{"compound": "cobalt (Co)", "space_group": "#225", "system": "A-type step on the (111) surface, unreconstructed, one layer high, from the vicinal (557) surface with terraces 12.0 Å wide", "method": "RPBE on rescaled PBEsol geometries", "remark": "such dipoles came out smaller than the few measured ones", "dipole moment per step-edge period μ_step (positive for a work function decrease) [D]": 0.200}
{"compound": "Si–N bond-breaking reaction between OH⁻ and a cluster mimicking silicon nitride (Si(NH2)2(OH)-NHSiH3) under aqueous conditions", "system": "6 further explicit waters, etchant at 1 mol/L, associative path", "method": "ωB97M-V/SMD//B3LYP-D4", "remark": "this method missed its lab check; ωB97M-V's Si-N barriers are far below those from measured etch rates", "in vacuo electronic energy contribution to the free energy of activation at 25 °C [kJ/mol]": 88.6, "implicit solvation contribution to the free energy barrier at 25 °C [kJ/mol]": -34.4, "ΔZPE‡ at 25 °C [kJ/mol]": -5.0, "ΔH‡_thermal (25 °C, excl. ZPE) [kJ/mol]": -2.9, "−TΔS contribution to ΔG‡ at 25 °C [kJ/mol]": 7.3}